Formula  Symmetry  Method  Remark  Calculated band gap including spin-orbit coupling [eV]  lab value
Zr2Pt4Al3  Cmce  r2SCAN  -  0.00  -
Ba2SbTeSe5  Cmc21  r2SCAN+rVV10  -  0.00  -
NiPtP  Pmn21  r2SCAN  -  0.00  -
RbCuCrTe2Se  P2_1/m  r2SCAN+rVV10  -  0.00  -
LaSb2  Cmce  r2SCAN+rVV10  -  0.00  band gap 0 eV (a metal, no gap)
Zr4GeTe4  C2/m  HSE06  -  0.00  -
Sc6PtSb2  P-62m  r2SCAN  -  0.00  -
Ag5SbO4  C2/m  HSE06  -  0.00  -
Sc4BiSb3  I4/mmm  HSE06  -  0.00  -
Sc6Mn2Sn  Immm  r2SCAN  -  0.00  -
Zr2TaZn6  P6/mmm  r2SCAN  -  0.00  -
NaReNiP2  I-4m2  HSE06  -  0.00  -
ordered Ba0.5Sr0.5Au2  P6/mmm  r2SCAN  -  0.00  -
SmGaSb2  C222_1  r2SCAN+rVV10  4f levels left out  0.00  -
Sc2TiNiIr2Al3  Amm2  r2SCAN  -  0.00  -
Y5HfIr6  Cmmm  r2SCAN  -  0.00  -
La3YSb4  Cmmm  HSE06  -  0.00  -
NpSbTe4  C2/m  r2SCAN+rVV10  -  0.00  -
La5Mg4Sn  P4/mmm  r2SCAN  -  0.00  -
Ba2Sr3Al5Sn  P-6m2  r2SCAN  -  0.00  -
Cs3In2Br7  I4/mmm  HSE06  -  0.00  -
SnAsTe3  P2_1/m  r2SCAN+rVV10  -  0.00  -
Ta4CS5  C2/m  HSE06  -  0.00  -
NbW3Mo6  P2_1/m  r2SCAN  -  0.00  -
BaCoAuP  P4/nmm  r2SCAN  -  0.00  -
NH4AuBr3  Pmc21  HSE06  -  0.00  -
Tl6SeS2  C2/m  HSE06  -  0.00  -
Pd3Bi2Se  C2/c  r2SCAN  -  0.00  -
Bi2AsSe  P2/c  HSE06  -  0.00  -
Y3Au3Zn8  C2/m  r2SCAN  -  0.00  -
HfAu6Zn5  P2/m  r2SCAN  -  0.00  -
CuPtSnS4  Imma  HSE06  -  0.00  -